Computed values

| Formula | Case | Method | Remark | Dopant or impurity segregation energy, bulk Ru substitutional site as zero (negative if trapped) [eV] |
|---|---|---|---|---|
| phosphorus at the (20-21)[1-210] symmetric tilt grain boundary in hcp ruthenium | X_Ru substitutional at the GB, distance to GB plane 1.2 Å, one X atom per 0.72 nm² | r2SCAN meta-GGA | this method missed its lab check | -1.37 |